Task: estimate the r2SCAN+rVV10 result for Cu(111) on CaCl2(100).
Answer: shortest interfacial contact distance 2.41 Å and interface dipole potential -0.500 eV

Task: estimate the r2SCAN+rVV10 result for TaAs(001) on triclinic HfZrO4(101) [baddeleyite (-101)].
Answer: shortest interfacial contact distance 1.99 Å and interface dipole potential 1.40 eV

Q: What does r2SCAN+rVV10 give for Au(111) on RbLuO2(0001)?
A: The shortest interfacial contact distance is 3.34 Å and the interface dipole potential is 3.72 eV.

Q: What does r2SCAN+rVV10 give for Al(100) on ZnO(10-10)?
A: The shortest interfacial contact distance is 1.82 Å and the interface dipole potential is -0.140 eV.

Q: What does r2SCAN+rVV10 give for Pb(100) on GeAsSe(001)?
A: The shortest interfacial contact distance is 3.45 Å and the interface dipole potential is -0.489 eV.

Q: What does r2SCAN+rVV10 give for cubic TaN(100) on Ba2ZrO4(001), coincidence cell 2?
A: The shortest interfacial contact distance is 1.99 Å and the interface dipole potential is 2.70 eV.

Q: What does r2SCAN+rVV10 give for Al(100) on Y3GaO6(110)?
A: The shortest interfacial contact distance is 1.86 Å and the interface dipole potential is 2.12 eV.

Task: estimate the r2SCAN+rVV10 result for Os(0001) on Cu2MgSiS4(010).
Answer: shortest interfacial contact distance 2.44 Å and interface dipole potential 0.968 eV

Q: What does r2SCAN+rVV10 give for Na(110) on TiPtSn(110)?
A: The shortest interfacial contact distance is 3.02 Å and the interface dipole potential is -1.76 eV.

Q: What does r2SCAN+rVV10 give for Ni3Si(100) on CdAs2O6(10-12)?
A: The shortest interfacial contact distance is 1.85 Å and the interface dipole potential is -0.515 eV.

Q: What does r2SCAN+rVV10 give for Au(111) on KAgO(110), coincidence cell 2?
A: The shortest interfacial contact distance is 2.95 Å and the interface dipole potential is 2.33 eV.

Q: What does r2SCAN+rVV10 give for LaSn3(100) on AuBr(001)?
A: The shortest interfacial contact distance is 2.86 Å and the interface dipole potential is -2.00 eV.